Calculated properties

crystal & space group & case & functional & result \\
\hline
FePtNi2 & Pmmm & - & DFT-PBE & lattice constant a 2.641 Å; lattice constant b 3.564 Å; lattice constant c 5.304 Å; density 12.25 g/cm³; mean distance to the nearest neighbour 2.536 Å; shortest distance between two atoms 2.486 Å \\
In4GaAs5 & Cm, No. 8 & substitutional cadmium on the indium site (site 4 of 4), 1 in 12 & DFT-PBEsol & calculated gap between filled and empty levels 0.000 eV \\
Ga3Al3As5N & P31m & - & HSE06@PBE & calculated band gap 1.33 eV \\
Pb3SSeTe & P3m1 & (11-20) surface, 6.4 Å film & DFT-PBEsol & electron affinity 3.97 eV \\